Relaxed structures from a DFT study of ZrCl4 adsorbed on GaAs(100)-(2×2), ending in As dimers with one H each

They can include metastable forms and reference structures, such as a clean host or a free molecule. Learned potentials proposed many of the starting structures, and made any amorphous part.

A slab (As40Cl4Ga32H8Zr), relaxed in r2SCAN+rVV10 with the first 36 atoms held:
85
Lattice="11.2952 0 0 0 11.2952 0 0 0 35" pbc="T T F"
H 3.93 3.989 5
H 10.189 4.482 5
H 9.578 9.637 5
H 4.541 10.13 5
As 6.582 0.918 6.049
As 1.889 1.906 6.049
As 0.935 6.565 6.049
As 7.537 7.554 6.049
As 3.645 3.647 6.444
As 10.473 4.824 6.444
As 9.293 9.295 6.444
As 4.826 10.472 6.444
Ga 2.819 0.202 7.573
Ga 5.653 2.621 7.573
Ga 0.199 2.83 7.589
Ga 2.625 5.642 7.589
Ga 8.466 5.85 7.573
Ga 0.005 8.269 7.573
Ga 5.846 8.477 7.589
Ga 8.273 11.289 7.589
As 9.883 1.412 8.899
As 7.059 4.236 8.864
As 4.236 7.059 8.899
As 1.412 9.883 8.864
As 4.236 1.412 9.125
As 9.883 7.059 9.125
As 1.412 4.236 9.158
As 7.059 9.883 9.158
Ga 0 0 10.434
Ga 5.648 0 10.434
Ga 2.824 2.824 10.434
Ga 8.471 2.824 10.434
Ga 0 5.648 10.434
Ga 5.648 5.648 10.434
Ga 2.824 8.471 10.434
Ga 8.471 8.471 10.434
As 1.454 1.357 11.848
As 4.287 4.195 11.841
As 9.833 4.277 11.838
As 7.096 7.013 11.847
As 9.934 9.843 11.84
As 4.183 9.926 11.843
As 7.02 1.461 11.857
As 1.371 7.111 11.855
Ga 8.495 0.004 13.125
Ga 11.271 2.809 13.107
Ga 2.846 5.654 13.116
Ga 5.634 8.476 13.116
Ga 5.647 2.85 13.404
Ga 8.465 5.629 13.386
Ga 0.002 8.498 13.4
Ga 2.817 11.271 13.403
As 1.415 4.221 14.428
As 9.892 1.407 14.49
As 4.25 7.056 14.482
As 7.07 9.877 14.452
As 4.231 1.409 14.868
As 7.065 4.244 14.898
As 9.859 7.078 14.852
As 1.396 9.897 14.917
Ga 0.13 5.55 16.005
Ga 11.252 0.245 16.148
Ga 8.487 2.58 16.091
Ga 2.575 2.845 16.073
Ga 5.658 5.912 16.109
Ga 2.91 8.306 16.073
Ga 8.242 8.52 16.115
Ga 5.886 11.263 16.065
As 10.456 3.633 17.235
As 3.703 4.786 17.211
As 4.855 9.305 17.252
As 9.268 10.5 17.261
As 1.91 6.469 17.412
As 7.519 0.933 17.625
As 0.925 1.931 17.658
As 6.588 7.568 17.668
H 10.16 4.047 18.655
H 3.932 4.515 18.678
H 4.506 9.651 18.676
H 9.565 10.182 18.702
Cl 10.452 7.393 18.765
Cl 1.484 10.014 19.549
Zr 1.321 7.689 19.865
Cl 3.621 7.153 20.227
Cl 0.539 7.021 21.964

A slab (As40Cl4Ga32H8Zr), relaxed in r2SCAN+rVV10 with the first 36 atoms held:
85
Lattice="11.2952 0 0 0 11.2952 0 0 0 35" pbc="T T F"
H 3.93 3.989 5
H 10.189 4.482 5
H 9.578 9.637 5
H 4.541 10.13 5
As 6.582 0.918 6.049
As 1.889 1.906 6.049
As 0.935 6.565 6.049
As 7.537 7.554 6.049
As 3.645 3.647 6.444
As 10.473 4.824 6.444
As 9.293 9.295 6.444
As 4.826 10.472 6.444
Ga 2.819 0.202 7.573
Ga 5.653 2.621 7.573
Ga 0.199 2.83 7.589
Ga 2.625 5.642 7.589
Ga 8.466 5.85 7.573
Ga 0.005 8.269 7.573
Ga 5.846 8.477 7.589
Ga 8.273 11.289 7.589
As 9.883 1.412 8.899
As 7.059 4.236 8.864
As 4.236 7.059 8.899
As 1.412 9.883 8.864
As 4.236 1.412 9.125
As 9.883 7.059 9.125
As 1.412 4.236 9.158
As 7.059 9.883 9.158
Ga 0 0 10.434
Ga 5.648 0 10.434
Ga 2.824 2.824 10.434
Ga 8.471 2.824 10.434
Ga 0 5.648 10.434
Ga 5.648 5.648 10.434
Ga 2.824 8.471 10.434
Ga 8.471 8.471 10.434
As 7.019 1.461 11.847
As 4.287 4.192 11.842
As 9.833 4.278 11.838
As 1.371 7.109 11.847
As 9.936 9.84 11.842
As 4.183 9.927 11.84
As 1.453 1.363 11.857
As 7.1 7.01 11.854
Ga 8.497 0.012 13.111
Ga 11.272 2.822 13.12
Ga 2.837 5.648 13.111
Ga 5.625 8.469 13.113
Ga 5.651 2.839 13.398
Ga 8.47 5.623 13.397
Ga 0.012 8.495 13.399
Ga 2.822 11.269 13.407
As 1.404 4.242 14.449
As 7.057 9.895 14.434
As 9.877 1.42 14.486
As 4.224 7.063 14.472
As 4.239 1.408 14.876
As 7.071 4.218 14.896
As 9.901 7.049 14.859
As 1.416 9.88 14.915
Ga 8.306 8.55 16.024
Ga 11.268 0.246 16.097
Ga 8.507 2.589 16.13
Ga 2.579 2.853 16.066
Ga 0.235 5.609 16.1
Ga 5.572 5.814 16.054
Ga 2.85 8.216 16.115
Ga 5.901 11.266 16.083
As 10.488 3.639 17.249
As 3.62 4.817 17.231
As 4.837 9.29 17.242
As 9.291 10.494 17.233
As 6.583 7.55 17.453
As 0.936 1.905 17.63
As 7.544 0.915 17.65
As 1.894 6.555 17.651
H 10.186 3.969 18.689
H 3.959 4.478 18.66
H 4.592 9.564 18.707
H 9.6 10.128 18.662
Cl 9.705 7.174 19.05
Cl 6.938 4.432 19.082
Zr 7.652 6.489 20.022
Cl 6.13 8.028 20.945
Cl 8.528 5.633 22.02

A slab (As40Cl4Ga32H8Zr), relaxed in r2SCAN+rVV10 with the first 36 atoms held:
85
Lattice="11.2952 0 0 0 11.2952 0 0 0 35" pbc="T T F"
H 3.93 3.989 5
H 10.189 4.482 5
H 9.578 9.637 5
H 4.541 10.13 5
As 6.582 0.918 6.049
As 1.889 1.906 6.049
As 0.935 6.565 6.049
As 7.537 7.554 6.049
As 3.645 3.647 6.444
As 10.473 4.824 6.444
As 9.293 9.295 6.444
As 4.826 10.472 6.444
Ga 2.819 0.202 7.573
Ga 5.653 2.621 7.573
Ga 0.199 2.83 7.589
Ga 2.625 5.642 7.589
Ga 8.466 5.85 7.573
Ga 0.005 8.269 7.573
Ga 5.846 8.477 7.589
Ga 8.273 11.289 7.589
As 9.883 1.412 8.899
As 7.059 4.236 8.864
As 4.236 7.059 8.899
As 1.412 9.883 8.864
As 4.236 1.412 9.125
As 9.883 7.059 9.125
As 1.412 4.236 9.158
As 7.059 9.883 9.158
Ga 0 0 10.434
Ga 5.648 0 10.434
Ga 2.824 2.824 10.434
Ga 8.471 2.824 10.434
Ga 0 5.648 10.434
Ga 5.648 5.648 10.434
Ga 2.824 8.471 10.434
Ga 8.471 8.471 10.434
As 7.019 1.461 11.847
As 4.287 4.191 11.842
As 9.833 4.277 11.838
As 1.371 7.109 11.847
As 9.937 9.84 11.842
As 4.183 9.927 11.84
As 1.453 1.362 11.857
As 7.101 7.01 11.854
Ga 8.497 0.012 13.111
Ga 11.272 2.822 13.12
Ga 2.838 5.648 13.111
Ga 5.625 8.469 13.113
Ga 5.652 2.839 13.398
Ga 8.47 5.622 13.396
Ga 0.013 8.495 13.398
Ga 2.822 11.269 13.406
As 1.405 4.242 14.448
As 7.057 9.894 14.434
As 9.877 1.419 14.486
As 4.224 7.063 14.472
As 4.239 1.407 14.876
As 7.072 4.218 14.895
As 9.902 7.049 14.858
As 1.416 9.88 14.915
Ga 8.307 8.55 16.024
Ga 11.268 0.246 16.097
Ga 8.508 2.588 16.13
Ga 2.58 2.853 16.066
Ga 0.235 5.608 16.099
Ga 5.574 5.814 16.053
Ga 2.85 8.216 16.115
Ga 5.901 11.266 16.083
As 10.489 3.638 17.248
As 3.621 4.817 17.231
As 4.838 9.289 17.243
As 9.292 10.494 17.232
As 6.585 7.55 17.452
As 7.545 0.915 17.65
As 0.937 1.904 17.63
As 1.895 6.554 17.652
H 10.188 3.968 18.689
H 3.96 4.478 18.66
H 4.595 9.563 18.708
H 9.6 10.129 18.662
Cl 9.711 7.178 19.042
Cl 6.943 4.429 19.069
Zr 7.662 6.482 20.014
Cl 6.144 8.017 20.95
Cl 8.548 5.614 22.002

A slab (As40Cl4Ga32H8Zr), relaxed in r2SCAN+rVV10 with the first 36 atoms held:
85
Lattice="11.2952 0 0 0 11.2952 0 0 0 35" pbc="T T F"
H 3.93 3.989 5
H 10.189 4.482 5
H 9.578 9.637 5
H 4.541 10.13 5
As 6.582 0.918 6.049
As 1.889 1.906 6.049
As 0.935 6.565 6.049
As 7.537 7.554 6.049
As 3.645 3.647 6.444
As 10.473 4.824 6.444
As 9.293 9.295 6.444
As 4.826 10.472 6.444
Ga 2.819 0.202 7.573
Ga 5.653 2.621 7.573
Ga 0.199 2.83 7.589
Ga 2.625 5.642 7.589
Ga 8.466 5.85 7.573
Ga 0.005 8.269 7.573
Ga 5.846 8.477 7.589
Ga 8.273 11.289 7.589
As 9.883 1.412 8.899
As 7.059 4.236 8.864
As 4.236 7.059 8.899
As 1.412 9.883 8.864
As 4.236 1.412 9.125
As 9.883 7.059 9.125
As 1.412 4.236 9.158
As 7.059 9.883 9.158
Ga 0 0 10.434
Ga 5.648 0 10.434
Ga 2.824 2.824 10.434
Ga 8.471 2.824 10.434
Ga 0 5.648 10.434
Ga 5.648 5.648 10.434
Ga 2.824 8.471 10.434
Ga 8.471 8.471 10.434
As 1.453 1.362 11.847
As 4.286 4.194 11.838
As 9.832 4.28 11.842
As 7.1 7.01 11.848
As 9.936 9.839 11.84
As 4.183 9.926 11.842
As 7.019 1.461 11.853
As 1.371 7.109 11.857
Ga 8.494 0.002 13.113
Ga 11.282 2.823 13.111
Ga 2.847 5.649 13.12
Ga 5.622 8.459 13.112
Ga 5.65 2.848 13.396
Ga 8.468 5.632 13.398
Ga 0.002 8.497 13.407
Ga 2.811 11.271 13.398
As 1.42 4.229 14.449
As 7.062 9.871 14.434
As 9.895 1.408 14.471
As 4.242 7.051 14.486
As 4.218 1.422 14.858
As 7.048 4.252 14.896
As 9.881 7.063 14.876
As 1.408 9.886 14.915
Ga 5.813 11.216 16.024
Ga 11.27 0.255 16.114
Ga 8.547 2.656 16.054
Ga 2.589 2.862 16.099
Ga 0.245 5.618 16.067
Ga 5.612 5.882 16.13
Ga 2.851 8.225 16.097
Ga 8.219 8.5 16.082
As 10.499 3.653 17.231
As 3.631 4.832 17.248
As 4.828 9.272 17.233
As 9.283 10.475 17.242
As 7.536 0.92 17.453
As 1.888 6.566 17.63
As 0.93 1.916 17.651
As 6.575 7.556 17.65
H 10.159 3.99 18.661
H 3.933 4.501 18.689
H 4.518 9.636 18.662
H 9.526 10.201 18.707
Cl 4.41 1.296 19.039
Cl 7.183 4.034 19.086
Zr 6.46 1.978 20.021
Cl 7.972 0.432 20.949
Cl 5.572 2.833 22.014
